Simulation summary

BaLaN4 (C2, #5) by HSE06 -> calculated bandgap 0.0 eV